DFT results

Within HISS, the N_Si point defect near the Si₂N₂O/Si(001) interface (3.9 Å on the silicon side of interface no. 1) (remark: one site in one model; shallow levels aren't counted) is found to have a stable charge with the Fermi level at the VBM of Si of 0.00 e and a stable charge with the Fermi level at the CBM of Si of -1 e.
Within HISS, a Si vacancy near the interface of nitrided SiO2 on Si(110) (site with 4 bonded Si neighbours, 8.4 Å into Si from interface 1) (remark: one site in one model; shallow levels aren't counted) is found to have a stable charge with the Fermi level at the VBM of Si of 2 e and a stable charge with the Fermi level at the CBM of Si of -2 e.
Within TASK, a vacant O site near the interface of the ZrO₂/SiO₂ stack on the (001) face of Si (3.7 Å into amorphous ZrO₂ from interface 3 (the second SiO₂/ZrO₂ interface), site bonded to 3 Zr) (remark: one site in one model; shallow levels aren't counted; a lower structure may be missing) is found to have a stable charge with the Fermi level at the VBM of Si of 2 e and a stable charge with the Fermi level at the CBM of Si of 0.00 e.
Within r²SCAN, sulfur substituting for silicon with added hydrogen close to the interface between Si₃N₄ and Si(001) (3.3 Å on the silicon side of interface no. 1) (remark: one site in one model; shallow levels aren't counted; includes a wider rearrangement of the stack) is found to have a stable charge with the Fermi level at the VBM of Si of 1 e and a stable charge with the Fermi level at the CBM of Si of -1 e.
Within TASK, a Si dangling bond (backed by two Si and one O) with added O near the interface of HfO2/SiO2 on Si(001) (0.6 Å into the Si from interface 1, the upper (001) face of Si against SiO2) (remark: one site in one model; shallow levels aren't counted; a lower structure may be missing; the passivant also bonds to other atoms; the defect moves or rebonds away from this site) is found to have a stable charge with the Fermi level at the VBM of Si of 1 e and a stable charge with the Fermi level at the CBM of Si of -1 e.
a V_Si-3H complex near the HfO₂/Si(001) interface (3.1 Å deep in Si, interface 1, top HfO₂/Si(001) interface) was studied in r²SCAN (remark: one site in one model; shallow levels aren't counted), where its stable charge with the Fermi level at the VBM of Si equals 1 e and its stable charge with the Fermi level at the CBM of Si equals -1 e.
Within HSE, an O vacancy near the interface of Hf0.5Zr0.5O2/SiO2 on Si(001) (1.7 Å into the amorphous Hf0.5Zr0.5O2 from interface 2, the first interface of SiO2 with Hf0.5Zr0.5O2, at a site bonded to 3 Hf) (remark: one site in one model; shallow levels aren't counted; a lower structure may be missing) is found to have a stable charge with the Fermi level at the VBM of Si of 2 e and a stable charge with the Fermi level at the CBM of Si of 0.00 e.
Within HISS, a regular Si-Si bond with added H and F near the interface of Si4O5N2 on Si(001) (1.0 Å on the silicon side of interface no. 1) (remark: one site in one model; shallow levels aren't counted) is found to have a stable charge with the Fermi level at the VBM of Si of 2 e and a stable charge with the Fermi level at the CBM of Si of 0.00 e.